First-principles data

r2SCAN+rVV10 run on double perovskite strontium aluminum tantalate (Fm-3m, #225) finished: effective hole mass m_h* along the direction of largest mass = 1.78 m0, vertical energy spacing from the valence band edge to the next band below = 0.00 eV, smallest splitting between the lowest and next conduction bands near the conduction band minimum = 0.00 eV, smallest energy separation to the next band among states near the valence band maximum = 0.00 eV, absolute CBM offset between spin channels = 0.00 eV, abs(E_v↑ − E_v↓) = 0.00 eV
r2SCAN+rVV10 run on CuCaP (P6₃/mmc, #194) finished: Q_LSP (−ε′/ε″) at 633 nm = 0.00, reflectance at 633 nm = 48 %
PBEsol, from the optical spectrum run on Tl₉Ba₂Na (P4/mmm, #123), wavelength: 633, thickness: 10 finished: plasma frequency of the conduction electrons = 4.81 eV
r2SCAN+rVV10 run on KAlSiTe4 (P4/nbm) finished: atomic volume = 35 Å³ per atom
r2SCAN+rVV10 run on Pt₂PdIr₂Li₄ (R-3m, #166) finished: current spin polarization P (majority minus minority) = 0.0 %, rms electron velocity at the Fermi level = 5.90 10⁵ m/s, min. plasma freq. over all directions = 0.88 eV, ρλ product = 9.0 10⁻¹⁶ Ω m², ρλ along the best axis = 6.0 10⁻¹⁶ Ω m², ρ × λ (worst-case axis) = 332.0 10⁻¹⁶ Ω m²
r²SCAN run on tetragonal CsN3 (I4/mcm) finished: electronic contribution to the dielectric constant = 2.54, lowest zone-center optical phonon frequency = 46 cm-1, maximum zone-center phonon frequency with LO-TO splitting = 2142 cm-1, mean polar phonon frequency = 101 cm-1, ionic contribution to the static dielectric constant = 3.1
r2SCAN+rVV10 run on AcKS₂ (P6₃/mmc, #194) finished: enthalpy of formation = -2.2 eV/atom
PBEsol run on Mg₇SrP (I4mm, #107) finished: enthalpy of formation = -0.2 eV/atom